Calculated properties

formula & system & theory & remark & vacuum-referenced Al 2p3/2 core-level binding energy calibrated against one experimental peak [eV] \\
\hline
fluorinated α-Al2O3(0001), with 5.1 terminal F and 5.1 bridging F per nm² & surface Al atom (bonded to 2 F and 2 O; 1.6 Å below the surface's top heavy atom; one of 7 alike) & HSE06 ΔSCF on r2SCAN+rVV10 geometries & its lab check passed, but had no case like this; its calibration, in a metal, may not carry over & 82.86 \\